- CuInP2S6-type monolayer of CuBiP2Se6 in its polar form, the polar form is taken with its dipole pointing up, doped by two symmetric gates, carriers at 300 K, atoms held fixed: r2SCAN+rVV10 (remark: not checked against measurements; rough if the carriers fill a light pocket) Fermi level (VBM set to zero) when doped with 10×10¹³ holes per square centimetre -29 meV, Fermi level (VBM set to zero) when doped with 3×10¹³ holes per square centimetre 20 meV, Fermi level (VBM set to zero) when doped with 1×10¹³ holes per square centimetre 53 meV, height of the Fermi level above the bottom of the conduction band at 1×10¹³ electrons per square centimeter 113 meV, height of the Fermi level above the bottom of the conduction band at 3×10¹³ electrons per square centimeter 230 meV